Computed values

crystal, symmetry, case, theory, remark, result, experiment
Sr₂Ir₃AgGa₄, "C222, #21", -, PBEsol, -, density of states within about 0.4 eV of the Fermi level 0.467 states/eV per atom, -
MgTaRuIr, "F-43m, #216", -, PBEsol, without LO-TO splitting, top optical phonon 335 cm⁻¹, -
MnFe₆Al₅ (010) surface, "Cmmm, #65", thickness t = 6.0 Å, PBEsol, -, surface energy 2.35 J/m², -
PtCo3Al4, Im-3m, -, HSE12s, -, density of states within about 0.4 eV of the Fermi level 0.242 states/eV per atom; spin polarisation near the Fermi level -17.21 %; largest spin moment on one atom 1.528 μB, -
MoMn₂Ga (110) surface, "Fm-3m, #225", thickness t = 8.2 Å, MACE-MPA-0 (machine-learned potential), -, surface energy 2.07 J/m², -
LiZnBO₃, "P-1, #2", -, r2SCAN-L, -, calculated widest gap near the Fermi level 3.855 eV; calculated gap between filled and empty levels 3.855 eV, -
Ni2Cu3Al3, P-62m, "neutral Al-on-Ni antisite, 24-atom cell, from the pure elements", LDA, doubtful: it includes the strain energy of another functional's geometry, defect formation energy 1.39 eV, -
V₄Co₃Os, "Im-3m, #229", -, PBEsol, -, energy of formation -0.13 eV per atom, -
MoPd₆Zn, "P4/mmm, #123", "neutral point defect Zn_{Mo}, 32-atom cell, μi = μi(pure element)", PBEsol, -, defect formation energy -1.09 eV, -
Ag₉Zn₂Al, "P4/mmm, #123", "neutral point defect V_{Ag} (site 3 of 4), 24-atom cell, μi = μi(pure element)", LDA, doubtful: it includes the strain energy of another functional's geometry, defect formation energy 1.06 eV, -
Ag4Al3, Immm, -, r2SCAN, -, density of states within about 0.2 eV of the Fermi level 0.264 states/eV per atom, -
Mg₆Sn₅Bi, "C2/m, #12", "point defect Sb_{Sn} (site 3 of 3), 1/10 substitution", PBEsol, -, density of states within about 0.4 eV of the Fermi level 0.429 states/eV per atom, -
FePt4Pd4, I4/mmm, "(100) surface, 8.2 Å film", MACE-MPA-0 (machine-learned potential), -, surface energy 1.89 J/m², -
KNbO₃ (potassium niobate), "Amm2, #38", "point defect Na_{K}, 1/6 substitution", LDA, doubtful: it includes the strain energy of another functional's geometry, substitution energy 0.57 eV, -
Cu₂CrSe₄, "P-42m, #111", "point defect Ga_{Cr}, 1/4 substitution", LMBJ, -, calculated widest gap near the Fermi level 0.337 eV; calculated gap between filled and empty levels 0.000 eV, -
ZrTiMoIr, "F-43m, #216", "neutral point defect Mo_{Ir}, calculated in a cell of 32 atoms", r2SCAN, -, density of states within about 0.4 eV of the Fermi level 0.746 states/eV per atom, -
Y₂ScN₃ (11-20) surface, "P-3m1, #164", thickness t = 5.0 Å, r2SCAN+SOC, -, ionization potential 2.89 eV, -
Y₂CoZn (110) surface, "P4/mmm, #123", thickness t = 7.2 Å, PBEsol, -, net moment 0.00 μB per atom, -
MgRh₂Zn₂, "P4/mbm, #127", -, PBEsol+DMFT, -, largest lasting moment of a d shell in the paramagnet 0.026 μB; largest instantaneous moment of a d shell 1.000 μB; mass enhancement of the quasiparticles 1.078, -
ScRu₄Sn₆, "I-42m, #121", -, r2SCAN+D3(BJ), -, density of states within about 0.4 eV of the Fermi level 0.560 states/eV per atom, -
MgIrZn₂ (100) surface, "I4/mmm, #139", thickness t = 3.8 Å, HISS+SOC, doubtful, density of states within about 0.2 eV of the Fermi level 0.470 states/eV per atom, -
Mn (manganese), "R-3m, #166", "(0001) face, thickness t = 9.9 Å", optPBE-vdW, -, work function 5.13 eV, Mn (I-43m): work function 4.15 eV (clean surface in vacuum)
Y₂CuAl₇, "P4mm, #99", "neutral point defect Al_{Y} (next to 16 Al), 30-atom cell, μi = μi(pure element)", PET-OMat-S (machine-learned potential), -, defect formation energy 2.94 eV, -
Ag₂Cu₃Al, "P2/m, #10", -, LDA, -, density of states within about 0.2 eV of the Fermi level 0.280 states/eV per atom, -
ScHfAu₄, -, "thin film exposing the (010) face, film thickness ca. 9 Å, Miller indices {100} in the underlying tetragonal lattice, Hg substitution at the outermost Au positions", WC, -, work function 2.79 eV, -
ordered Ba₀.₇₅Sr₀.₂₅, "P-6m2, #187", -, HSE06, -, density of states within about 0.2 eV of the Fermi level 1.254 states/eV per atom; mean Fermi velocity 2.356 10⁵ m/s, -
Sc3AsTe3, P21/m, "(010) surface, 7.9 Å film", LDA, -, ionization potential 5.13 eV, -
EuMoO₄Cl, "C2/m, #12", "neutral point defect V_{Eu}, calculated in a cell of 28 atoms", HSE06, -, calculated gap between filled and empty levels 0.257 eV; net spin moment of the cell 17 μB; largest spin moment on one atom 5.937 μB, -
Sr₄Mg₅La (101) surface, "P4/mmm, #123", thickness t = 12.0 Å, PBEsol, -, work function 2.93 eV, -
ZrTiTa₂Si₈, "C2, #5", "vanadium replacing Ta, 1/6 substitution", HSE06, -, density of states within about 0.4 eV of the Fermi level 0.336 states/eV per atom, -
Zr₈N₃O₂, "C2/m, #12", "point defect Hf_{Zr} (next to 2 N and 2 O), 1/16 substitution", GAM, doubtful: it includes the strain energy of another functional's geometry, substitution energy 0.12 eV, -
Mg₂Pt₃Ga₂, "R-3m, #166", "point defect Al_{Ga}, 1/14 substitution", r2SCAN, -, lattice constant a 4.323 Å; lattice constant c 21.26 Å; mean distance from the doped site to its 10 nearest neighbours 2.739 Å; change in volume per atom -0.023 %, -